Computed values

[LAK on r2SCAN geometries] amorphous InGaZnO4, O atom (bonded to 1 In, 1 Ga and 1 Zn; 3.19 Å from the defect) at an O vacancy holding one H (charge -1; as H on metal; the missing O was bonded to 1 In, 1 Ga and 2 Zn; nearest metals Ga at 2.0 Å, In at 2.1 Å, Zn at 2.3 Å, Zn at 2.4 Å and In at 3.6 Å) (remark: such values missed their lab check; a learned potential made the glass; it may ionize in a larger cell; metals trap two of the electrons, and in HSE06 such forms are almost never as stable as charge +1): NQCC C_Q for ¹⁷O = 3.51 MHz